Calculated properties

| Compound | Space group | System | expt. | Method | Remark | Result |
|---|---|---|---|---|---|---|
| In$_2$Ga$_2$Se$_3$Te | Cm | - | - | r²SCAN+D3(BJ) | - | lattice parameter a 16.77 Å; b-axis length 3.977 Å; c 6.902 Å; crystal density 5.347 g/cc; mean nearest-neighbor separation 2.539 Å; conventional unit-cell parameter β 98.11 degrees |
| Hf2SiPTe2 | P-4m2 | - | - | r²SCAN+D3(BJ) | - | lattice parameter a 3.638 Å; c 10.02 Å; crystal density 8.401 g/cc; mean nearest-neighbor separation 2.738 Å |
| solid hydrogen peroxide (HO) | - | at 4 GPa | HO (solid, P41212) at ambient pressure: density = 1.6436 g/cm³ (267 K); HO (tetragonal, P41212) at ambient pressure: a = 4.03, c = 8.04 Å | HSE06+D3 | - | lattice parameter a 3.834 Å; c 7.378 Å; crystal density 2.083 g/cc; mean nearest-neighbor separation 0.996 Å; shortest bond length from H to its first coordination sphere 0.996 Å; longest H–neighbour distance in the first coordination sphere 0.996 Å |
| BaGaSi | P4/nmm | - | - | DFT-r2SCAN | - | lattice parameter a 4.651 Å; c 7.717 Å; crystal density 4.677 g/cc; mean nearest-neighbor separation 2.887 Å; mean nearest-neighbour (NN) distance of silicon for a coordination number of 4 2.679 Å |
| AgPbF6 | P-1 | - | - | DFT-PBEsol | doubtful | lattice parameter a 5.538 Å; b-axis length 5.629 Å |
| Cd2OTe | I-42d | +1.5% biaxial strain in the (001) plane | - | DFT-r2SCAN | - | lattice parameter a 5.883 Å; c 11.05 Å; crystal density 6.396 g/cc; mean nearest-neighbor separation 2.378 Å; shortest bond length from O to its first coordination sphere 2.220 Å; longest O–neighbour distance in the first coordination sphere 2.220 Å |
| thallium zirconium bromide Tl$_2$ZrBr$_6$ | R$\bar{3}$ | - | - | r²SCAN+rVV10 | - | lattice parameter a 7.467 Å; c 17.75 Å; crystal density 5.692 g/cc; mean nearest-neighbor separation 2.783 Å; mean nearest-neighbour (NN) distance of thallium for a coordination number of 9 3.567 Å |
| BeZnS2 | R3m | -1.6% biaxial strain in the (0001) plane | - | DFT-r2SCAN | - | lattice parameter a 3.572 Å; c 18.01 Å; crystal density 3.466 g/cc; mean nearest-neighbor separation 2.153 Å; shortest bond length from Zn to its first coordination sphere 2.267 Å; longest Zn–neighbour distance in the first coordination sphere 2.309 Å |